Simulation summary

rhombohedral Ga₂In₂N₅Ti (R3m, no. 160) by HSE06 -> electronic DOS in a window of about ±0.2 eV centered on the Fermi energy 0.067 states/eV per atom, degree of spin polarisation around EF 36.48 %, highest spin moment of any atom 0.475 Bohr magnetons
Tl2HSI (P4mm) by r²SCAN -> cell parameter a 5.956 Å, lattice parameter c 4.231 Å, ρ_calc 6.293 g/cc, average nearest-neighbor distance 2.512 Å
BaAl2PtSi (I4mm) by optB86b-vdW -> electronic DOS in a window of about ±0.2 eV centered on the Fermi energy 0.446 states/eV per atom
tetragonal GaInN₂ (P4̄m2, no. 115), under 15 GPa pressure by r²SCAN -> dilatation ΔV/V -7.427 %
tetragonal Ba₂SSe (P4/mmm, no. 123), at the lattice parameters of Sr₂SSe by r²SCAN -> average nearest-neighbor distance 3.081 Å, average Ba-site bond length (6 nearest neighbors) 3.081 Å
rhombohedral rubidium hexafluorotungstate(V) (R3̄, no. 148) by PBEsol -> elastic tensor component C44 4.75 GPa, isotropic Poisson ratio (VRH) 0.229, longitudinal wave speed cL in a polycrystal 2.023 km s⁻¹, vt (polycrystal) 1.200 km s⁻¹, ΘD (elastic) 154.8 K
CaZn2GaSi (I4mm) by HSE06 -> E_f -0.35 eV atom⁻¹
W4Se5STe2 (P1) by HSE06+D3(BJ) -> harmonic average of the effective mass of holes over crystal directions 0.751 m_e, G_Hill 52.32 GPa, modulus of elasticity (Hill average) 125.6 GPa, highest phonon frequency at q = 0 for the cell used in the calculation 394.4 cm-1, alloy formation enthalpy from the Cm parent compounds W₂S₃Te and W₂Se₃Te 3.467 meV per atom, isotropic Poisson ratio (VRH) 0.200
rhombohedral CaO₄Zn₃ (R3̄m, no. 166) by LMBJ -> electron effective mass 0.38 m_e
hexagonal Ag₂SbTe (P6̄m2, no. 187) by PBEsol (remark: without LO-TO splitting) -> top zone-centre optical mode 168 cm-1
RbAu2PSe4 (I222), at 1.5 GPa by r²SCAN -> atomic volume 27.5 Å3/atom
tetragonal H₅Rb₂Y (I4mm, no. 107) by r²SCAN (remark: doubtful: it relaxed to a cell whose proportions differ from the given one's by over 8%) -> electron effective mass 1.60 m_e
tetragonal In₂N₄ScY (I4/mmm, no. 139), under 16 GPa pressure by PBEsol -> calculated min. direct gap 0.708 eV
Ir6Zn3ZrAl2 (Immm), +1.5% biaxial strain in the (100) plane by HISS -> electronic DOS in a window of about ±0.4 eV centered on the Fermi energy 0.163 states/eV per atom, elastic strain energy 8.746 meV per atom, mean biaxial stress (tension positive) 6.458 GPa
CaGa2O4 (Fd-3m) by r²SCAN -> E_f -2.39 eV atom⁻¹
tetragonal Cr₅Ga₂Hf (P4̄m2, no. 115) by r²SCAN -> lowest optical-branch frequency at the BZ center (negative for an imaginary mode) 118.6 cm-1
hexagonal Ba₂CuLiP₂ (P6̄m2, no. 187) by PBEsol (remark: doubtful: the gap is so narrow that the bands may be inverted) -> harmonic average of the effective mass of holes over crystal directions 0.198 m_e
MgHfIrIn (F-43m) by HSE06 -> cell parameter a 4.638 Å, lattice parameter c 6.558 Å, ρ_calc 12.01 g/cc, average nearest-neighbor distance 2.840 Å, average distance from In to its 8 nearest neighbors 2.840 Å
monoclinic Os₂Se₅ (C2/m, no. 12) by HSE06 -> E_f 0.18 eV atom⁻¹
Cs2CaCd2Te4 (C2/m) by r²SCAN -> atomic volume 38.8 Å3/atom
monoclinic lanthanum monogermanide (P2₁/m, no. 11) by r²SCAN -> electronic DOS in a window of about ±0.4 eV centered on the Fermi energy 0.743 states/eV per atom, highest phonon frequency at q = 0 for the cell used in the calculation 170.1 cm-1
trigonal AgPd₂Sn₂ (P3̄m1, no. 164) by r²SCAN (remark: without LO-TO splitting) -> top zone-centre optical mode 179 cm-1
tetragonal HfO₉Pb₃Ti₂ (P4mm, no. 99) by PBEsol -> bulk modulus B 112 GPa
tetragonal CaPt₃Sc₂ (P4/mmm, no. 123) by HSE12s+SOC -> electronic DOS in a window of about ±0.2 eV centered on the Fermi energy 0.485 states/eV per atom
cubic Hf₂InMg (Fm3̄m, no. 225) by HSE06 -> calculated energy gap 0.00 eV
Hf2IClBr4 (Pm) by rVV10 -> electronic DOS in a window of about ±0.2 eV centered on the Fermi energy 0.462 states/eV per atom, G_Hill 9.97 GPa, modulus of elasticity (Hill average) 25.29 GPa, isotropic Poisson ratio (VRH) 0.268
tetragonal CuGaMg₂Sr (I4mm, no. 107) by PBEsol -> electronic DOS in a window of about ±0.2 eV centered on the Fermi energy 0.664 states/eV per atom, isotropically averaged Drude plasma energy 5.727 eV, ab-plane unscreened plasma frequency 5.609 eV, intraband plasma energy for polarisation parallel to the c axis 5.955 eV, ρ0λ averaged over transport directions 10.51 10⁻¹⁶ Ω m², ab-plane ρ × λ 10.03 10⁻¹⁶ Ω m²
HfV2Mo3 (Cmmm) by vdW-DF2 -> electronic DOS in a window of about ±0.2 eV centered on the Fermi energy 1.014 states/eV per atom
BaSiP2O8 (C2/m), at 6 GPa by r²SCAN -> cell parameter a 7.629 Å, lattice parameter b 4.954 Å, lattice parameter c 7.452 Å, ρ_calc 4.215 g/cc, average nearest-neighbor distance 1.639 Å, minimum first-shell coordination distance d_min of Ba 2.708 Å
trigonal lanthanum oxytelluride (P3̄m1, no. 164) by PBEsol -> bulk modulus B 89 GPa
orthorhombic PtV₂ (Fmmm, no. 69) by r2SCAN+SOC -> electronic DOS in a window of about ±0.2 eV centered on the Fermi energy 1.135 states/eV per atom, average Fermi velocity 2.938 10⁵ m/s
NiAs-type CuSn by rev-vdW-DF2 -> electronic DOS in a window of about ±0.2 eV centered on the Fermi energy 0.337 states/eV per atom, average Fermi velocity 11.59 10⁵ m/s